Compound  Symmetry  Case  measured  Theory  Remark  Theoretical bandgap energy [eV]
Sc4Au2AgGa  R-3m  (11-20) surface, 7.1 Å film  -  DFT-PBEsol  -  0.0
TiNb2Mn3  P4/mmm  (110) surface, 4.2 Å film  -  PBEsol+DMFT  -  0.0
Sc₄La₂Ge₃O₂  I4/mmm, tetragonal  (101) slab, 8.4 Å thin film  -  HSE12s  -  0.0
NiPd₅  R32, rhombohedral  (10-10) slab, 8.1 Å thin film  -  DFT-PBEsol  -  0.0
Zr3CoNi2Al3  P-62m  (10-10) surface, 11.7 Å film  -  DFT-HSE06  -  0.0
Co₂P₂O₇  P2₁/c, monoclinic  (010) slab, 14.5 Å thin film  -  HISS  not the ground state  6.0
ordered Mg₀.₂₅Hg₀.₇₅Te  R3m, rhombohedral  -  -  DFT-HSE06  -  0.4
ZnCdMgSe₃  P3m1, trigonal  (11-20) slab, 6.2 Å thin film  -  DFT-HSE06  -  2.9
AlY₃N  Cmcm, orthorhombic  -  -  DFT-HSE06  -  0.0
OsCs₂O₂Cl₄  I4/mmm, tetragonal  (100) slab, 10.8 Å thin film  -  DFT-HSE06  -  3.0
Sn₂GaAu₂  Cmc2₁, orthorhombic  -  -  MS-B86bl  -  0.0
A15 PtMo₃  Pm-3n, cubic  -  band gap 0 eV (A15, a metal, no gap)  AM05  -  0.0